Computed values

NiSi2 (space group I4/mcm, no. 140), +2.4% (001) biaxial strain
functional: DFT (r2SCAN)
average DOS within approximately ±0.2 eV of the Fermi level: 0.288 states/eV per atom
E(ε) − E(0): 16.44 meV per atom
mean biaxial stress (tension positive): 8.624 GPa

Sr2BiNbO6 (space group P4/mmm, no. 123)
functional: MS2
average DOS within approximately ±0.2 eV of the Fermi level: 0.137 states/eV per atom

L12 Pd3Au
functional: PBEsol+SOC
average DOS within approximately ±0.2 eV of the Fermi level: 1.304 states/eV per atom
Fermi-surface average of vF: 2.921 10⁵ m/s

Pt3SeS5 (space group P3m1, no. 156)
functional: DFT-LDA
average DOS within approximately ±0.2 eV of the Fermi level: 0.073 states/eV per atom